Relaxed structures from a DFT study of these cases:
- bis(2,4-dimethylpentadienyl)ruthenium adsorbed on amorphous Al2O3 with 7.2 OH per nm²
- the reaction O-H* + Ru(dmpd)2 → O-Ru(dmpd)* + Hdmpd (Ru(dmpd)2 = bis(2,4-dimethylpentadienyl)ruthenium) on amorphous Al2O3 with 7.2 OH per nm²
- the reaction Ru(dmpd)2 → Ru(dmpd)* + dmpd* (Ru(dmpd)2 = bis(2,4-dimethylpentadienyl)ruthenium) on amorphous Al2O3 with 7.2 OH per nm²

They can include metastable forms and reference structures, such as a clean host or a free molecule. Learned potentials proposed many of the starting structures, and made any amorphous part.

A slab (Al72C14H50O122Ru), relaxed in r2SCAN+rVV10 with the first 104 atoms held:
259
Lattice="14.9465 0 0 -0.4733 14.8365 0 0 0 35" pbc="T T F"
H 10.179 3.767 6
H 2.469 11.185 6
H 1.038 0.044 6.199
H 8.275 7.462 6.199
H 3.041 3.541 6.731
H 10.277 10.959 6.731
O 0.355 0.411 6.761
O 10.582 3.503 6.829
O 7.592 7.829 6.761
O 2.872 10.921 6.829
H 12.92 3.476 7.071
H 5.21 10.895 7.071
O 3.419 3.941 7.52
O 10.655 11.36 7.52
H 5.532 0.909 7.611
H 12.769 8.327 7.611
O 12.959 4.206 7.703
H 6.51 6.627 7.696
O 5.249 11.624 7.703
H 13.746 14.045 7.696
O 0.907 3.279 7.923
O 9.609 5.759 7.856
O 8.144 10.697 7.923
O 1.899 13.177 7.856
O 2.869 1.349 8.008
O 5.553 1.782 8.013
O 10.105 8.767 8.008
O 12.79 9.2 8.013
O 9.796 0.95 8.106
Al 0.861 1.464 8.097
Al 9.611 2.621 8.104
O 7.967 3.343 8.13
Al 11.228 4.802 8.081
O 2.086 8.368 8.106
Al 8.097 8.883 8.097
Al 1.901 10.039 8.104
O 0.257 10.761 8.13
Al 3.518 12.22 8.081
O 6.423 5.827 8.281
O 13.659 13.245 8.281
Al 8.091 5.105 8.485
Al 0.382 12.523 8.485
Al 4.02 2.601 8.626
O 11.853 6.381 8.639
Al 11.257 10.019 8.626
O 4.143 13.8 8.639
O 14.057 1.818 8.656
O 6.348 9.236 8.656
Al 2.06 4.405 8.78
Al 10.14 7.227 8.85
Al 9.296 11.824 8.78
Al 2.43 14.646 8.85
Al 14.329 3.701 8.858
Al 6.619 11.12 8.858
O 3.364 5.818 9.201
O 10.6 13.236 9.201
Al 6.812 2.434 9.336
O 10.482 3.667 9.326
Al 14.049 9.853 9.336
O 2.772 11.086 9.326
Al 10.332 0.011 9.432
O 1.192 0.202 9.424
Al 2.622 7.429 9.432
O 8.428 7.62 9.424
O 5.396 3.583 9.509
O 0.506 5.039 9.528
Al 5.085 5.312 9.5
O 12.633 11.001 9.509
O 7.743 12.458 9.528
Al 12.322 12.73 9.5
O 2.82 3.28 9.972
O 10.057 10.698 9.972
Al 12.64 7.015 10.114
Al 4.93 14.433 10.114
O 6.635 0.832 10.174
Al 13.199 1.684 10.16
O 8.344 5.219 10.245
O 13.872 8.251 10.174
Al 5.489 9.102 10.16
O 0.634 12.638 10.245
O 11.574 0.961 10.329
O 3.864 8.38 10.329
O 13.266 3.426 10.36
O 5.556 10.844 10.36
O 3.74 0.205 10.503
O 10.977 7.623 10.503
O 8.234 2.634 10.619
O 0.524 10.053 10.619
Al 7.493 6.852 10.739
O 1.411 7.275 10.674
Al -0.217 14.27 10.739
O 8.648 14.694 10.674
Al 9.451 3.925 10.781
Al 1.741 11.344 10.781
O 5.783 6.028 10.955
O 13.02 13.446 10.955
O 13.334 5.786 11.122
O 5.624 13.205 11.122
Al 0.323 5.853 11.183
Al 7.559 13.271 11.183
O 14.385 0.993 11.252
O 6.675 8.411 11.252
Al 7.978 1.094 11.604
Al 0.268 8.512 11.604
Al 2.662 3.555 11.644
Al 9.899 10.971 11.646
Al 12.513 4.33 11.7
Al 4.803 11.747 11.699
O 10.706 4.46 11.951
O 2.999 11.885 11.951
Al 2.939 0.414 12.088
Al 11.053 0.918 12.085
Al 10.173 7.832 12.087
Al 3.34 8.337 12.083
O 1.128 4.377 12.196
O 8.617 6.929 12.213
O 8.363 11.797 12.197
O 0.907 14.356 12.218
O 4.005 4.335 12.506
O 11.232 11.766 12.522
O 9.55 1.696 12.566
O 2.818 2.101 12.578
O 0.144 6.924 12.617
O 1.843 9.122 12.569
O 10.031 9.516 12.572
O 7.375 14.337 12.614
O 12.364 2.036 12.669
Al 5.185 5.748 12.689
O 4.654 9.459 12.667
Al 12.424 13.18 12.69
O 6.64 1.694 12.773
O 13.878 9.119 12.775
Al 13.962 1.245 12.894
Al 6.249 8.656 12.898
O 3.723 6.918 13.062
O 10.963 14.342 13.075
O 11.378 7.204 13.18
O 3.669 14.61 13.178
O 6.645 4.767 13.327
O 13.873 12.197 13.34
O 12.701 4.53 13.504
O 6.231 7.066 13.533
O 4.998 11.95 13.509
O 13.47 14.495 13.534
Al 7.819 6.285 13.711
Al 0.11 13.722 13.727
Al 5.424 0.786 13.784
Al 6.647 3.109 13.837
Al 10.843 4.856 13.806
Al 12.656 8.215 13.786
Al 13.887 10.535 13.836
Al 3.132 12.296 13.804
Al 0.687 3.839 13.879
Al 7.926 11.251 13.875
O 14.487 2.512 13.954
O 6.779 9.925 13.964
Al 3.668 3.427 14.052
Al 10.91 10.885 14.074
Al 9.482 2.055 14.305
O 9.113 5.157 14.335
Al 0.336 6.883 14.322
Al 1.777 9.481 14.312
O 1.405 12.594 14.338
Al 7.573 14.289 14.312
O 5.062 2.449 14.501
Al 12.562 2.773 14.468
O 10.801 3.168 14.529
O 12.296 9.889 14.496
Al 4.846 10.211 14.457
O 3.09 10.606 14.533
H 8.694 4.253 14.663
H 0.987 11.685 14.659
O 8.078 2.924 14.803
O 2.057 3.116 14.8
O 0.114 5.209 14.8
O 0.373 10.359 14.801
O 9.299 10.534 14.803
O 7.355 12.617 14.81
O 9.487 0.327 14.869
O 3.957 5.083 14.912
Al 3.498 6.98 14.93
O 13.622 7.219 14.915
O 8.562 7.449 14.936
O 1.784 7.756 14.878
Al 10.745 14.427 14.949
O 5.921 14.632 14.918
O 1.326 0.05 14.957
O 11.155 12.556 14.96
Al 13.166 5.434 15.084
Al 5.459 12.853 15.091
O 12.307 1.077 15.211
O 4.59 8.518 15.174
O 11.389 5.744 15.335
O 3.691 13.183 15.332
Al 1.511 1.653 15.694
Al 8.782 9.04 15.664
O 13.129 3.794 15.925
H 3.997 5.036 15.885
Al 9.858 6.485 15.866
O 5.406 11.209 15.942
H 11.244 12.381 15.924
Al 2.174 13.946 15.873
H 4.844 8.418 16.101
H 12.446 1.117 16.194
H 13.945 3.411 16.322
H 6.212 10.823 16.342
O 3.016 0.885 16.407
O 10.266 8.258 16.392
H 12.904 13.626 16.594
O 3.59 6.694 16.695
O 0.331 2.265 16.803
O 7.602 9.613 16.806
O 10.587 14.228 16.791
H 10.839 2.38 16.895
H 11.211 10.446 17.008
H 9.665 14.227 17.057
H 3.551 1.158 17.153
H 10.79 8.504 17.156
H 14.312 14.575 17.186
H 8.916 1.088 17.294
H 14.719 1.669 17.319
O 9.173 5.783 17.274
H 2.946 7.103 17.271
H 12.863 11.233 17.278
O 1.569 13.202 17.296
C 13.35 14.145 17.436
H 7.376 9.045 17.544
C 11.808 11.19 17.521
H 1.789 12.285 17.456
H 9.446 4.91 17.556
C 11.274 2.199 17.874
H 11.903 3.018 18.186
H 9.274 11.153 18.203
C 8.983 1.235 18.374
C 11.254 11.999 18.439
Ru 12.17 0.242 18.507
H 8.333 2.086 18.603
C 10.393 1.556 18.797
C 9.818 11.85 18.842
H 9.312 12.819 18.828
C 13.258 13.592 18.75
H 8.578 0.358 18.885
C 12.034 13.002 19.175
H 13.204 2.607 19.379
H 0.103 12.817 19.535
H 0.113 14.559 19.454
C 14.426 13.702 19.682
C 13.247 1.596 19.761
H 9.758 11.491 19.875
C 10.812 1.097 20.061
H 14.236 1.328 20.12
H 11.929 12.884 20.255
C 12.168 1.03 20.51
H 10.078 0.566 20.661
H 14.126 13.728 20.729
C 12.405 0.322 21.815
H 12.963 14.832 21.917
H 11.269 14.302 21.954
H 12.211 1.025 22.631
